Computed values

Task: estimate the r2SCAN meta-GGA result for Be0.8Ti0.2O1.03N0.11 in contact with GaN (remark: a learned potential made the glass).
Answer: gate insulator density ρ_ins 2.688 g/cm³ and electronic dielectric constant of the gate insulator 3.389

Q: What does r2SCAN+rVV10 give for Fm-3m YB12(100) on Fm-3m HoS(100)?
A: The work of interfacial separation is 2.36 J/m^2, the d_min (film–substrate) is 2.54 Å and the work function difference (film minus the substrate) is 2.94 eV.

Task: estimate the r2SCAN+rVV10 result for I4/mcm CuAl2(211) on P-4m2 InGaSb2(100) [zincblende (110)].
Answer: d_min (film–substrate) 2.53 Å and interface dipole potential -0.04 eV

Task: estimate the r2SCAN+rVV10 with HSE06 band edges result for monolayer WSi2N4 on Co(0001) (remark: this method failed a lab check: a barrier's change between two contacts, against spectra).
Answer: electron injection barrier 1.003 eV and hole injection barrier 1.691 eV